Simulation summary

Calculations on a neutral V_S center (next to 2 Sn and 1 W) in a sheet of TaW2SnS8 (supercell size: 36 atoms) with LDA yield a density of states within about 0.4 eV of the Fermi level of 0.242 states/eV per atom.
Calculations on a neutral C_N center (site 2 of 3) in Ti4V2C3N3 in #156 (supercell size: 48 atoms) with PBEsol (remark: doubtful: the cell may not be fully relaxed) yield a density of states within about 0.4 eV of the Fermi level of 0.426 states/eV per atom.
Calculations on a neutral Sr vacancy in Sr2LaRh4Sb3 in P-4m2 (30-atom cell) with optB88-vdW yield a density of states within about 0.4 eV of the Fermi level of 0.654 states/eV per atom.
Calculations on a neutral V_Pt center in ZrPtPd2 in #123 (supercell size: 32 atoms) with r2SCAN (remark: doubtful: the average over energy may be far from the value at the Fermi level itself, and can even change the other way) yield a density of states within about 0.4 eV of the Fermi level of 0.453 states/eV per atom.